Calculated properties

1. *Al(C<sub>2</sub>H<sub>5</sub>)Br<sub>2</sub> → *AlBr<sub>2</sub> + *C<sub>2</sub>H<sub>5</sub> on the Al-terminated (110) facet of Al<sub>3</sub>Ti: rev-vdW-DF2 (remark: this method puts whole depositions too far uphill) reaction energy E<sub>rxn</sub>, non-interacting separate adsorbates 0.26 eV
2. aqueous half-reaction [MoOCl(OH)3(H2O)]⁻ + H⁺ + e⁻ ⇌ [MoCl(OH)4(H2O)]⁻: ωB97M-V/SMD//B3LYP-D4 with 12 explicit outer waters (remark: the method's mean absolute error on like measurements is 0.19 V) E° vs SHE -0.12 V